Simulation summary

KLaNi4P4 in P4/nmm by DFT (r2SCAN) -> current spin polarization (I_maj − I_min)/(I_maj + I_min) 0.00 %, min. plasma freq. over all directions 0.48 eV, largest principal plasma frequency 4.87 eV, resistivity–mean free path product 14.0 10⁻¹⁶ Ω m², (ρλ)_min (best transport axis) 9.4 10⁻¹⁶ Ω m², ρλ figure of merit along the least favorable axis 785.4 10⁻¹⁶ Ω m²
Cd2GaF7 in C2/m by DFT (r2SCAN) -> calculated direct gap E_g^dir 4.18 eV
cerium mononitride in P6_3mc by hybrid DFT (HSE06) -> calculated energy band gap 1.35 eV; vs lab value: CeN (Fm-3m): band gap = 0 eV (a metal, no gap)
NbMoN2 in P-6m2, spin-orbit: if heavy by DFT (r2SCAN) -> r2SCAN square-wire resistivity ρ (w = 8 nm, T = 300 K, any SOC correction included) 32.5 μΩ·cm
Ni3Ge4(0 0 1) surface in C2/m, NM calculation by DFT (r2SCAN) -> workfunction 4.53 eV
ordered Ge0.5Si0.5N in Pna2_1 by DFT (r2SCAN) -> total magnetic moment per atom 0.00 Bohr magnetons per atom
NaAlSi3As2 in R3m by DFT (r2SCAN) -> V/N 22.0 Å^3/atom
Hf2Re4Si5 in Ibam by DFT (r2SCAN) -> V/N 14.5 Å^3/atom
BiTaS2 in P63/mmc by r2SCAN+rVV10, from the optical spectrum -> conduction-electron plasma energy 5.29 eV
bismuth zinc titanate in Pc by DFT (r2SCAN) -> elastic shear modulus 35 GPa, modulus of elasticity 88 GPa
Hg2TeF5 in P4_12_12 by r2SCAN+rVV10 -> V/N 18.2 Å^3/atom
Pd16Se7 in I-43m by DFT (r2SCAN) -> bulk modulus K 127 GPa
Lu3As2Se in Immm, (105) surface by DFT (r2SCAN) -> workfunction 3.07 eV
CsInSb4 in Pnma, temperature: 300 by Boltzmann equation in r2SCAN+rVV10 -> direction-averaged lattice contribution to the thermal conductivity at 300 K from Boltzmann transport theory at the r2SCAN level 1.35 W m-1 K-1, minimum over directions of the lattice thermal conductivity κ_l at 300 K from r2SCAN Boltzmann transport 0.57 W m-1 K-1, κ_ph anisotropy ratio (max/min, 300 K, r2SCAN-BTE) 4.89, mean relative phonon linewidth at 300 K (BTE, r2SCAN) 1.10 %, off-diagonal fraction κ_OD/κ_L at 300 K (BTE, r2SCAN) 6.00 %
BaMoO3 in P4/mmm by r2SCAN+U -> elastic shear modulus 97 GPa, modulus of elasticity 244 GPa; vs lab value: BaMoO3 (cubic perovskite, Pm-3m): shear modulus = 94 GPa
reidite (zirconium orthosilicate) in I4_1/a by hybrid DFT (HSE06) -> calculated energy band gap 6.04 eV; vs lab value: ZrSiO4 (amorphous): band gap = 6.0 eV
Ba2TbInSe5 in Cmc21 by r2SCAN+rVV10 (remark: 4f moments left out) -> total magnetic moment per atom 0.00 Bohr magnetons per atom
Ba3CeTe7 in Imm2 by r2SCAN+rVV10 -> elastic shear modulus 15 GPa, modulus of elasticity 38 GPa
niobium mononitride(10-11) surface in P-62m by DFT (r2SCAN) -> surface formation energy 2.42 J/m2
sanmartinite (zinc tungstate) by r2SCANh -> ε_inf 4.61, lowest zone-center optical phonon frequency 88 cm-1, ω_max(Γ) with LO–TO splitting 923 cm-1
In2Te(1 1 1) surface in P4/nmm by r2SCAN+rVV10 -> surface formation energy 0.38 J/m2
YBiFe6(BO3)8 in P2 by r2SCAN+U -> largest local moment 4.04 μB, volume magnetization μ_0M 0.00 T, energy gain of the FM state over the most stable alternative spin configuration -21 meV per magnetic atom
NiRhTeO6 in P42nm by r2SCAN+U -> bulk modulus K 213 GPa
Hf3TaNi2 in Fd-3m by DFT (r2SCAN) -> elastic shear modulus 53 GPa, modulus of elasticity 144 GPa